First-principles data

SrPd2Ag3 (P6/mmm) by r²SCAN -> formation energy -0.33 eV per atom
WC-type vanadium nitride(11-21) slab (P-6m2) by r²SCAN -> work function 3.27 eV [lab value: VN (Fm-3m): work function = 3.56 eV]
orthorhombic YMgO (Cmce) by r²SCAN -> least plasma energy over polarisations 0.33 eV, ratio of the second-greatest to the greatest of the three principal plasma energies 0.93, share of sunlight that a flat surface absorbs 32 %, transmittance of daylight through a film 10 nm thick 54 %, plasmonic quality −ε1/ε2 at 633 nm 0.66, reflectance at 633 nm 71 %
Cd8Te7Se (F-43m) by r2SCAN+rVV10 -> density 5.74 g/cm³, energy above competing phases 7 meV/atom, cohesive energy 2.45 eV/atom
ErCu2Ga2 (P4/nmm) by r²SCAN -> density 8.75 g/cm³, energy above competing phases 8 meV/atom, states at Fermi level 0.44 per eV per atom
Cu2Al2TeSe3 (C2) by strained cells' levels (r2SCAN, without spin-orbit coupling) -> electrons' deformation potential 4.8 eV
tetragonal AgCuHgGeTe<sub>4</sub>(103) slab (I-4) by r²SCAN -> surface energy 0.33 J/m²
inverse spinel Zn2SnO4 (Imma) by r2SCANh, of the electrons alone, at long wavelengths -> birefringence 0.067, refractive index 1.960 [lab value: Zn2SnO4 (Fd-3m): refractive index = 2]